Computed values

amorphous Si3N4 with 4.3 NH2 and 4.3 NH per nm², reaction Ru(C6H6)(chd) → Ru(C6H6)* + chd (Ru(C6H6)(chd) = (benzene)(1,3-cyclohexadiene)ruthenium) at a full inhibitor layer of acetic acid (bound by AcOH + NH2* → C2H3O2* + NH3; 4.3 per nm²), less one molecule per cell,, 1.16 nm² cell | HSE06-D3(BJ)//r2SCAN+rVV10 (remark: not checked against measurements; from a constrained structure, not a true saddle; its edge-sharing tetrahedra may be unusually reactive; one patch of a glass that a learned potential made; the constraint may raise the top; the slab has a lower form) | ΔETS (vs. separated reactants) 2.68 eV | ΔE‡ (from the adsorbed state) 3.53 eV | change in transition-state energy on inhibition, inhibited minus uninhibited, most favourable site on each surface 1.01 eV
a-HfO₂ with a surface OH coverage of 6.7 per nm², reaction O-H* + Ru(EtCp)2 → O-Ru(EtCp)* + EtCpH (Ru(EtCp)2 = bis(ethylcyclopentadienyl)ruthenium) at a full inhibitor layer of acetylacetone (enol) (bound by Hacac + OH* → C5H7O2* + H2O; 3.3 per nm²), simulation cell cross-section 1.19 nm² | ωB97M-V//r2SCAN+rVV10 (remark: not checked against measurements; a higher saddle may lie on the way; a surface atom is drawn up, over an unknown barrier; an unconfirmed saddle; one patch of a glass that a learned potential made) | ΔETS (vs. separated reactants) 4.11 eV | change in transition-state energy on inhibition, inhibited minus uninhibited, most favourable site on each surface 3.20 eV
bare Ru(0001), reaction AlCl3 → AlCl2* + Cl* at a full inhibitor layer of (dimethylamino)trimethylsilane (bound by SiMe3(NMe2) → SiC5H14N* + ½ H2; 1.9 per nm²), less one molecule per cell,, 1.57 nm² cell | optB88-vdW//r2SCAN+rVV10 (remark: not checked against measurements; an unconfirmed saddle) | ΔETS (vs. separated reactants) -2.54 eV | ΔE‡ (from the adsorbed state) 0.08 eV | change in transition-state energy on inhibition, inhibited minus uninhibited, most favourable site on each surface -0.33 eV
bare TiN(100), reaction [C5H7O2]* + Ru(C6H6)(chd) → [C5H7O2]Ru(C6H6)* + chd (Ru(C6H6)(chd) = (benzene)(1,3-cyclohexadiene)ruthenium) at a full inhibitor layer of acetylacetone (enol) (bound by Hacac → C5H7O2* + ½ H2; 3.4 per nm²), less one molecule per cell,, 1.78 nm² cell | rev-vdW-DF2//r2SCAN+rVV10 (remark: not checked against measurements; a higher saddle may lie on the way; from a constrained structure, not a true saddle) | ΔETS (vs. separated reactants) 2.70 eV
Cu₂O(100) with 5.6×10¹⁴ cm⁻² bridging OH (copper native oxide model), reaction [C4H9O3P]H* + Ru(EtCp)2 → [C4H9O3P]Ru(EtCp)* + EtCpH (Ru(EtCp)2 = bis(ethylcyclopentadienyl)ruthenium) at a full inhibitor layer of butylphosphonic acid (bound by BuPO3H2 + OH* → PC4H10O3* + H2O; 5.6 per nm²), simulation cell cross-section 1.43 nm² | HSE06-D3(BJ)//r2SCAN+rVV10 (remark: not checked against measurements; a surface atom is drawn up, over an unknown barrier; from a constrained structure, not a true saddle) | ΔETS (vs. separated reactants) 8.21 eV
a-Ta₂O₅ with a surface OH coverage of 4.7 per nm², reaction O-H* + HfCpCl3 → O-Hf(C5H5)Cl2* + HCl (HfCpCl3 = trichloro(cyclopentadienyl)hafnium), simulation cell cross-section 1.27 nm² | ωB97M-V//r2SCAN+rVV10 (remark: r2SCAN+rVV10 missed its lab check on barriers; one patch of a glass that a learned potential made; other bonds change too; the slab has a lower form) | ΔETS (vs. separated reactants) -1.01 eV
bare Mo(110), reaction [C4H9S]* + Hf(NMe2)4 → NMe2* + [C4H9S]Hf(NMe2)3 (Hf(NMe2)4 = tetrakis(dimethylamido)hafnium) at a full inhibitor layer of butanethiol (bound by BuSH → C4H9S* + ½ H2; 5.9 per nm²), less one molecule per cell,, 1.54 nm² cell | r2SCAN+rVV10 (remark: not checked against measurements; from a constrained structure, not a true saddle) | ΔETS (vs. separated reactants) 4.83 eV | ΔE‡ (from the adsorbed state) 5.41 eV
amorphous MgAl2O4, reaction Al-O + H2O → Al-OH + H-O of one molecule with one Al-O bond, at one 1.91 Å bond picked as typical, with the attacked Al bonded to 6 O, and the leaving O to 3 Al and 1 Mg at angles of 91°, 95° and 166° to the bond | r2SCAN+rVV10 (remark: barely checked against measurements; a learned potential made the glass; other bonds change too; probably about 0.2 eV too low, to judge by coupled cluster on molecules; the search is unsure in glasses with a metal) | saddle-point energy (isolated molecule + pristine glass taken as zero) 2.05 eV
HfSiO₄ glass, reaction Hf-O + H2O → Hf-OH + H-O of one molecule with one Hf-O bond, cleavage of one 2.01 Å bond chosen for a low-lying transition state, between an attacked Hf bonded to 6 O and a leaving O bonded to 1 Si and 1 Hf with a bond angle of 103° | rev-vdW-DF2 on r2SCAN+rVV10 geometries (remark: barely checked against measurements; a learned potential made the glass; other bonds change too; probably about 0.2 eV too low, to judge by coupled cluster on molecules; the search is unsure in glasses with a metal; the attacked bond doesn't fully break) | saddle-point energy (isolated molecule + pristine glass taken as zero) -0.65 eV
methylated amorphous SiO₂ with 2.8 × 10¹⁴ Si-CH₃/cm² and 1.4 × 10¹⁴ OH/cm² (SiOCH model), reaction Ru(tmm)(CO)3 → Ru(tmm)(CO)2* + CO (Ru(tmm)(CO)3 = tricarbonyl(trimethylenemethane)ruthenium) at a full inhibitor layer of 1,3-dimethylimidazol-2-ylidene (bound by IMe + H* → C5H9N2*; 0.7 per nm²), simulation cell cross-section 1.45 nm² | r2SCAN+rVV10 (remark: not checked against measurements; an unconfirmed saddle; one patch of a glass that a learned potential made; the slab may have a lower form) | ΔETS (vs. separated reactants) 1.13 eV | ΔE‡ (from the adsorbed state) 1.68 eV | change in transition-state energy on inhibition, inhibited minus uninhibited, most favourable site on each surface -0.07 eV
bare Al(111), reaction MoOCl4 → MoOCl3* + Cl* (dissociative adsorption), 1.10 nm² cell | rev-vdW-DF2//r2SCAN+rVV10 (remark: r2SCAN+rVV10 missed its lab check on barriers; a lower path may exist; a structure isn't fully relaxed) | relative energy of the transition state (zero = separated reactants) -2.44 eV | reverse activation energy 0.68 eV
amorphous Al2O3 with 7.2 OH per nm², reaction [C5H7O2]* + AlMe2(OiPr) → Me* + [C5H7O2]AlMe(OiPr)* (AlMe2(OiPr) = isopropoxodimethylaluminium) at a full inhibitor layer of acetylacetone (enol) (bound by Hacac + OH* → C5H7O2* + H2O; 3.6 per nm²), less one molecule per cell,, 1.11 nm² cell | HSE06-D3(BJ)//r2SCAN+rVV10 (remark: not checked against measurements; a higher saddle may lie on the way; one patch of a glass that a learned potential made; the slab has a lower form) | ΔETS (vs. separated reactants) -0.02 eV | ΔE‡ (from the adsorbed state) 1.33 eV
amorphous Si₂₈B₆P₄O₇₅ (BPSG, 3 B : 2 P : 14 Si), reaction P-O + NH3 → P-NH2 + H-O of one molecule with one P-O bond, P–O scission at a site chosen as representative, 1.57 Å bond, target P bound to 4 O, leaving-group O shared by 1 P and 1 Si with a bridging angle of 138° | PBE0-D3(BJ) on r2SCAN+rVV10 geometries (remark: barely checked against measurements; the glass is a bond-switching model; probably about 0.2 eV too low, to judge by coupled cluster on molecules; the highest of 2 saddles; the H passes by way of another atom; a higher saddle may lie on the way) | saddle-point energy (isolated molecule + pristine glass taken as zero) 1.49 eV
bare W(110), reaction Mo(cht)(CO)3 → Mo(cht)(CO)2* + CO* (Mo(cht)(CO)3 = tricarbonyl(cycloheptatriene)molybdenum), 1.13 nm² cell | RPBE//r2SCAN+rVV10 (remark: r2SCAN+rVV10 missed its lab check on barriers) | ΔETS (vs. separated reactants) -2.33 eV
a-SiCN:H with 39 at.% H (modeled as Si₃₆N₂₂C₂₈H₅₄), reaction Si-CH3 + HF → Si-F + CH4 of one molecule with one Si-CH3 bond, attack on Si bonded to 3 N and 1 C, cleaving one typical 1.86 Å bond to C that carries 3 H and 1 Si, at 109°, 112° and 113° to that bond | r2SCAN on r2SCAN+rVV10 geometries (remark: barely checked against measurements; the glass is a bond-switching model; probably about 0.2 eV too low, to judge by coupled cluster on molecules) | saddle-point energy (isolated molecule + pristine glass taken as zero) 1.49 eV | ΔE‡ relative to the molecule's lowest minimum beside the bond 1.87 eV
Ru(0001) surface covered by disordered RuO₂ with 3.8 OH/nm² (Ru native-oxide model), reaction O-[C3H9Si]* + HfCl4 → O-HfCl3* + [C3H9Si]Cl at a full inhibitor layer of (dimethylamino)trimethylsilane (bound by SiMe3(NMe2) + H* → SiC3H9* + C2H7N; 2.5 per nm²), simulation cell cross-section 1.57 nm² | rev-vdW-DF2//r2SCAN+rVV10 (remark: not checked against measurements; its electronic state is in doubt; one patch of a glass that a learned potential made) | ΔETS (vs. separated reactants) 2.17 eV | ΔE‡ (from the adsorbed state) 2.52 eV | final-state energy with products adsorbed, relative to reactants at infinite separation -0.22 eV | reaction energy between isolated reactants and isolated products -0.40 eV
amorphous WO₃ with an OH density of 4.1 nm⁻², as a model of native W oxide, reaction O-H* + Ru(tmm)(CO)3 → O-Ru(CO)3(tmm·H)* (Ru(tmm)(CO)3 = tricarbonyl(trimethylenemethane)ruthenium) at a full inhibitor layer of trimethoxy(propyl)silane (bound by Si(nPr)(OMe)3 + H* → SiC5H13O2* + CH4O; 2.0 per nm²), simulation cell cross-section 1.46 nm² | HSE06-D3(BJ)//r2SCAN+rVV10 (remark: not checked against measurements; a structure isn't fully relaxed; from a constrained structure, not a true saddle; one patch of a glass that a learned potential made; other bonds change too; the true top may be higher) | ΔETS (vs. separated reactants) 0.76 eV | ΔE‡ (from the adsorbed state) 1.34 eV | change in transition-state energy on inhibition, inhibited minus uninhibited, most favourable site on each surface 0.58 eV
a-SiOC (9 at.% C, H-free, Si₄₂C₁₀O₆₄ supercell), reaction Si-O + H2O → Si-OH + H-O of one molecule with one Si-O bond, arithmetic mean across 3 typical bonds | r2SCAN on r2SCAN+rVV10 geometries (remark: barely checked against measurements; the glass is a bond-switching model; probably about 0.2 eV too low, to judge by coupled cluster on molecules; at some sites the attacked bond doesn't fully break) | saddle-point energy (isolated molecule + pristine glass taken as zero) 1.71 eV
bare C54 TiSi₂(001) surface, reaction MoCl5 → MoCl4* + Cl* at a full inhibitor layer of (dimethylamino)trimethylsilane (bound by SiMe3(NMe2) → SiC3H9* + C2H6N*; 1.3 per nm²), simulation cell cross-section 1.57 nm² | r2SCAN+rVV10 (remark: not checked against measurements; from a constrained structure, not a true saddle; the slab has a lower form) | ΔETS (vs. separated reactants) -5.34 eV | ΔE‡ (from the adsorbed state) 1.48 eV | change in transition-state energy on inhibition, inhibited minus uninhibited, most favourable site on each surface 1.91 eV
ZrO₂ glass, reaction Zr-O + H2 → Zr-H + H-O of one molecule with one Zr-O bond, lowest value found among bonds of this type | r2SCAN+rVV10 (remark: barely checked against measurements; a learned potential made the glass; probably about 0.2 eV too low, to judge by coupled cluster on molecules; the search is unsure in glasses with a metal; the attacked bond doesn't fully break; a higher saddle may lie on the way) | saddle-point energy (isolated molecule + pristine glass taken as zero) 0.85 eV
Cu(111) (clean surface), reaction [C4H10N]* + HfCl4 → Cl* + [C4H10N]HfCl3 at a full inhibitor layer of butylamine (bound by BuNH2 → C4H10N* + ½ H2; 6.1 per nm²), less one molecule per cell,, simulation cell cross-section 1.48 nm² | rev-vdW-DF2//r2SCAN+rVV10 (remark: not checked against measurements; the top may be a constrained point on the way into the layer) | ΔETS (vs. separated reactants) 0.58 eV
amorphous Hf2Si2O5N2, reaction Si-O + H2O → Si-OH + H-O of one molecule with one Si-O bond, at one 1.59 Å bond picked as typical, with the attacked Si bonded to 3 O and 1 N, and the leaving O to 2 Si at an angle of 171° to the bond | r2SCAN+rVV10 (remark: barely checked against measurements; a learned potential made the glass; other bonds change too; probably about 0.2 eV too low, to judge by coupled cluster on molecules; the search is unsure in glasses with a metal; the highest of 2 saddles; the attacked bond doesn't fully break; a higher saddle may lie on the way) | saddle-point energy (isolated molecule + pristine glass taken as zero) 0.98 eV
a-InGaZnO₄ with a surface OH coverage of 6.9 per nm², reaction [C6H6N]* + MoO2Cl2 → Cl* + [C6H6N]MoO2Cl at a full inhibitor layer of aniline (bound by aniline + OH* → C6H6N* + H2O; 4.3 per nm²), simulation cell cross-section 1.16 nm² | r2SCAN+rVV10 (remark: not checked against measurements; from a constrained structure, not a true saddle; one patch of a glass that a learned potential made; the slab has a lower form) | ΔETS (vs. separated reactants) 0.05 eV | ΔE‡ (from the adsorbed state) 0.68 eV
glassy phosphosilicate network of composition Si₃₂P₄O₇₄ with 0.125 P atoms per Si, reaction Si-O + H2 → Si-H + H-O of one molecule with one Si-O bond, arithmetic mean across 3 typical bonds | PBE0-D3(BJ) on r2SCAN+rVV10 geometries (remark: barely checked against measurements; the glass is a bond-switching model; probably about 0.2 eV too low, to judge by coupled cluster on molecules) | saddle-point energy (isolated molecule + pristine glass taken as zero) 2.68 eV | ΔE‡ relative to the molecule's lowest minimum beside the bond 2.69 eV
H-capped silicon (100)-(2×1) surface, one H on each atom of the dimers, reaction MoO2Cl2 → MoO2Cl* + Cl* (opening one of the surface's Si-Si bonds), simulation cell cross-section 1.18 nm² | r2SCAN+rVV10 (remark: this method missed its lab check on barriers; a lower path may exist; a spin crossing wasn't calculated; other bonds change too) | ΔETS (vs. separated reactants) 0.76 eV | maximum activation energy from any minimum along the reaction path 1.79 eV
CH₂-bridged OSG (SiCOH) with CH₂ at 25% of the bridging sites (modeled as Si₃₂C₁₆O₄₈H₃₂), reaction Si-C + HF → Si-F + H-C of one molecule with one Si-C bond, arithmetic mean across 3 typical bonds | PBE0-D3(BJ) on r2SCAN+rVV10 geometries (remark: barely checked against measurements; the glass is a bond-switching model; probably about 0.2 eV too low, to judge by coupled cluster on molecules) | saddle-point energy (isolated molecule + pristine glass taken as zero) 1.68 eV | ΔE‡ relative to the molecule's lowest minimum beside the bond 2.14 eV
OSG (SiCOH) with one methyl group per three Si atoms (modeled as Si₃₀C₁₀O₅₅H₃₀), reaction Si-O + H2 → Si-H + H-O of one molecule with one Si-O bond, lowest value found among bonds of this type | r2SCAN+rVV10 (remark: barely checked against measurements; the glass is a bond-switching model; probably about 0.2 eV too low, to judge by coupled cluster on molecules) | saddle-point energy (isolated molecule + pristine glass taken as zero) 2.11 eV
amorphous SiBCN with 8% H (modelled as Si28B24N54C8H10), reaction B-N + NH3 → B-NH2 + H-N of one molecule with one B-N bond, at one 1.51 Å bond picked for a low product, with the attacked B bonded to 3 N, and the leaving N to 1 B and 2 Si at angles of 96° and 105° to the bond | rev-vdW-DF2 on r2SCAN+rVV10 geometries (remark: barely checked against measurements; the glass is a bond-switching model; other bonds change too; this glass's gap and easiest reactions may be those of defects; probably about 0.2 eV too low, to judge by coupled cluster on molecules; the search may have missed a lower form) | saddle-point energy (isolated molecule + pristine glass taken as zero) 6.12 eV | ΔE‡ relative to the molecule's lowest minimum beside the bond 6.76 eV
fluorosilicate glass (SiOF) with 7% F (modelled as Si36F8O68), reaction Si-O + H2 → Si-H + H-O of one molecule with one Si-O bond, at one 1.62 Å bond picked for a low transition state, with the attacked Si bonded to 1 F and 3 O, and the leaving O to 2 Si at an angle of 135° to the bond | PBE0-D3(BJ) on r2SCAN+rVV10 geometries (remark: barely checked against measurements; the glass is a bond-switching model; probably about 0.2 eV too low, to judge by coupled cluster on molecules) | saddle-point energy (isolated molecule + pristine glass taken as zero) 2.32 eV | ΔE‡ relative to the molecule's lowest minimum beside the bond 2.45 eV
GeS₂ glass, reaction S-S + HF → S-F + H-S of one molecule with one S-S bond, lowest value found among bonds of this type | rev-vdW-DF2 on r2SCAN+rVV10 geometries (remark: barely checked against measurements; a learned potential made the glass; probably about 0.2 eV too low, to judge by coupled cluster on molecules) | saddle-point energy (isolated molecule + pristine glass taken as zero) 1.69 eV
hydrogenated amorphous silicon nitride (SiN:H) with 20% H (modelled as Si44N62H26), reaction Si-N + H2O → Si-OH + H-N of one molecule with one Si-N bond, at one 1.8 Å bond picked as typical, with the attacked Si bonded to 4 N, and the leaving N to 3 Si at angles of 113° and 140° to the bond | r2SCAN+rVV10 (remark: barely checked against measurements; the glass is a bond-switching model; probably about 0.2 eV too low, to judge by coupled cluster on molecules; the attacked bond doesn't fully break; includes a lasting rearrangement of the glass) | saddle-point energy (isolated molecule + pristine glass taken as zero) 1.90 eV
organosilicate glass (SiCOH) with one methyl group to each Si (modelled as Si22C22O33H66), reaction Si-O + NH3 → Si-NH2 + H-O of one molecule with one Si-O bond, at one 1.65 Å bond picked for a low transition state and for a low product, with the attacked Si bonded to 3 O and 1 C, and the leaving O to 2 Si at an angle of 128° to the bond | rev-vdW-DF2 on r2SCAN+rVV10 geometries (remark: barely checked against measurements; the glass is a bond-switching model; probably about 0.2 eV too low, to judge by coupled cluster on molecules) | saddle-point energy (isolated molecule + pristine glass taken as zero) 0.83 eV | ΔE‡ relative to the molecule's lowest minimum beside the bond 1.01 eV